First-principles data

Within HSE06-D3(BJ)//r2SCAN+rVV10, the reaction [C6H5N]H* + Ru(EtCp)2 → [C6H5N]Ru(EtCp)* + EtCpH (Ru(EtCp)2 = bis(ethylcyclopentadienyl)ruthenium) at a full inhibitor layer of aniline (bound by aniline + OH* → C6H6N* + H2O; 4.5 per nm²), less one molecule per cell, on a-Al2O3 slab with 7.2 surface OH per nm² (A = 1.11 nm² per cell) (remark: not checked against measurements; one patch of a glass that a learned potential made; the slab has a lower form) is found to have an energy of the adsorbed products relative to the separated reactants of 2.54 eV and a reaction energy to the fully separated products, referenced to the separated reactants of 2.44 eV.
Within r2SCAN+rVV10, an inhibitor layer of bis(dimethylamino)dimethylsilane (bound by SiMe2(NMe2)2 + H* → SiC4H12N* + C2H7N) on methylated amorphous SiO2 (a model of SiOCH), with 2.8 Si-CH3 and 1.4 OH per nm² (1.45 nm² cell) (remark: this method missed its lab check on layers' densities and losses; another form might fill its gaps; one patch of a glass that a learned potential made; the slab may have a lower form) is found to have a number of molecules per unit area at saturation (until sites run out or further molecules gain over 0.5 eV less than the first) of 0.7 molecules per nm².
Within PBE0-D3(BJ)//ωB97X-D3(BJ), the gas-phase dissociative electron attachment e⁻ + MoO2(NMe2)2 → MoO2(NMe2)⁻ + NMe2 (remark: not checked against measurements) is found to have a thermodynamic threshold (T = 0 K) of 1.89 eV.
Within r2SCAN+rVV10, antipolar orthorhombic (Pbca) ZrO2 with Lu on 18.8% of the cation sites and compensating vacancies on 4.69% of the O sites (stress-free, one quasi-random Zr26Lu6O61 cell) (remark: a more distorted form of the stress-free antipolar phase is lower) is found to have a Lu effective coordination number of 6.3, a mean bond length around Lu of 2.230 angstrom, a Zr effective coordination number of 6.6, a mean bond length around Zr of 2.140 angstrom, an O effective coordination number of 3.4 and a mean bond length around O of 2.154 angstrom.